Formula  Symmetry  Case  measured  Functional  Remark  Result
Al<sub>3</sub>NPAs  P3m1  -  -  optB88-vdW  doubtful: it includes the strain energy of another functional's geometry  heat of formation -0.70 eV/atom
Ir<sub>4</sub>SO<sub>3</sub>Cl<sub>4</sub>  P3m1  -  -  r2SCAN+D3(BJ)  -  heat of formation -0.39 eV/atom
W<sub>2</sub>NiB<sub>2</sub>  Immm  -  -  DFT-PBEsol  -  Θ<sub>D</sub> (elastic) 575.7 K
LaMo<sub>2</sub>Ga<sub>2</sub>C  P4/mmm  -  -  r2SCAN+SOC  -  N(E) within ~0.2 eV of E<sub>F</sub> 0.432 states/eV per atom
strontium zinc oxysulfide  P6<sub>3</sub>mc  -  -  mBJ  -  electron effective mass m* 0.36 m₀
ScZr<sub>2</sub>NbO<sub>8</sub>  I-4  -  -  mBEEF  -  theoretical energy gap 3.67 eV
Y2SnS  R-3m  -  -  DFT-PBEsol  -  K<sub>0</sub> 79 GPa
Mg<sub>2</sub>SeCl<sub>2</sub>  P-3m1  -  -  HSE06+D3(BJ)  -  theoretical energy gap 4.00 eV
Zr<sub>2</sub>RuZn  P4/mmm  -  -  DFT (LDA)  -  N(E) within ~0.2 eV of E<sub>F</sub> 0.526 states/eV per atom
zincblende cadmium selenide  -  -1.5% [110] uniaxial strain  unstrained CdSe (zincblende, F-43m): zone-centre TO phonon 169 cm⁻¹ (300 K)  PBE0  without LO-TO splitting  highest Γ-point phonon frequency 166 1/cm
hexagonal boron nitride  -  -  band gap 5.9 eV (hexagonal)  GFN1-xTB (tight binding)  -  theoretical energy gap 4.03 eV
Ta5W  C2/m  -  -  optB88-vdW  -  N(E) within ~0.4 eV of E<sub>F</sub> 1.152 states/eV per atom
CaPb<sub>2</sub>Te<sub>3</sub>  Immm  -  -  DFT-r2SCAN  -  cell volume per atom 34.3 Å³ per atom
GaAl<sub>2</sub>As<sub>3</sub>  P3m1  -  -  DFT-PBEsol  -  softest optical mode frequency at q = 0 (negative if unstable) 60.31 1/cm; lattice thermal conductivity (κ<sub>xx</sub> + κ<sub>yy</sub> + κ<sub>zz</sub>)/3 at 300 K 38.09 W m-1 K-1; κ<sub>L</sub> perpendicular to c at 300 K 40.47 W m-1 K-1; c-axis lattice thermal conductivity at 300 K 33.33 W m-1 K-1; isotopically pure lattice thermal conductivity κ<sub>pure</sub> at 300 K, averaged over x, y and z 38.42 W m-1 K-1
CuAu<sub>2</sub>Zn<sub>3</sub>  P4/mmm  -  -  r2SCAN+rVV10  -  N(E) within ~0.2 eV of E<sub>F</sub> 0.226 states/eV per atom
Y<sub>2</sub>Au<sub>3</sub>Zn  R-3m  -  -  MACE-MPA-0 (machine-learned potential)  -  heat of formation -0.57 eV/atom
Cd<sub>4</sub>MnSe<sub>2</sub>Te<sub>3</sub>  Imm2  -  -  DFT-r2SCAN  not the ground state  softest optical mode frequency at q = 0 (negative if unstable) 29.55 1/cm
SrMgZn<sub>2</sub>  R-3m  -  -  HISS  without LO-TO splitting  highest Γ-point phonon frequency 278 1/cm
Au<sub>3</sub>NbSe<sub>3</sub>Te  R3m  -  -  r2SCAN+D3(BJ)-ATM  -  reciprocal of the direction-averaged inverse hole effective mass 0.388 m₀
BaCd2S3  Immm  -  -  DFT-PBEsol  -  electron effective mass m* 0.15 m₀
Ni<sub>5</sub>Au  P4/mmm  -  -  PET-OMat-S (machine-learned potential)  -  cell volume per atom 12.0 Å³ per atom
Fe2CoMn2Ni  P4mm  on the lattice of Fe2CoPt2Ni  -  DFT (LDA)  -  magnetization M 2.28 μ_B/atom
Cu<sub>2</sub>HgZrSe<sub>2</sub>Te<sub>2</sub>  Fmm2  (100)-plane biaxial strain: -1%  -  DFT-PBEsol  -  theoretical energy gap 0.18 eV
HfRuAl<sub>2</sub>  F-43m  -  -  DFT-PBEsol  -  Voigt–Reuss–Hill shear modulus 36.48 GPa; modulus of elasticity (Hill average) 101.9 GPa; single-crystal elastic constant C11 170.4 GPa; single-crystal elastic constant C12 162.5 GPa; single-crystal elastic constant C44 103.3 GPa; Poisson's ratio (Voigt–Reuss–Hill average) 0.397
InAl<sub>3</sub>Sb<sub>2</sub>P<sub>2</sub>  P3m1  +0.5% [1-100] uniaxial strain  -  DFT-HSE06  -  softest optical mode frequency at q = 0 (negative if unstable) 43.09 1/cm
barium aluminum niobate  Fm-3m  -  -  r2SCAN+rVV10  -  theoretical direct gap E<sub>g</sub>,dir 3.484 eV
Cu<sub>10</sub>AgAu  C2/m  -  -  MACE-MPA-0 (machine-learned potential)  -  transverse wave speed c<sub>T</sub> in a polycrystalline solid 2.097 km s⁻¹; Θ<sub>D</sub> (elastic) 297.7 K
Mg<sub>2</sub>CdIr<sub>9</sub>  Imm2  -  -  DFT (LDA)  doubtful: it includes the strain energy of another functional's geometry  enthalpy of mixing ΔH<sub>mix</sub> from the Imm2 end members MgIr<sub>3</sub> and CdIr<sub>3</sub> -6.527 meV per atom
ZnCd4S4Te  I-4  -  -  DFT-HSE06  -  K<sub>0</sub> 57 GPa
Ti<sub>4</sub>TaW<sub>3</sub>Al<sub>2</sub>  P4mm  -  -  MACE-MPA-0 (machine-learned potential)  -  softest optical mode frequency at q = 0 (negative if unstable) 53.62 1/cm
aluminum diboride  P6/mmm  +1.2% [11-20] uniaxial strain  -  DFT (LDA)  -  theoretical energy gap 0.00 eV
Ca2FeO3  P-3m1  -  -  TASK  -  magnetization M 0.67 μ_B/atom